MgCd2WO6 (R3), at 10 GPa
functional: DFT-PBEsol
remark: without LO-TO splitting
highest zone-center phonon frequency: 849 cm-1

Cs2ZnF5 (P4/mmm), +2% biaxial strain in the (001) plane
functional: WC
remark: doubtful: the average over energy may be far from the value at the Fermi level itself, and can even change the other way
density of states within about 0.2 eV of the Fermi level: 0.883 states/eV per atom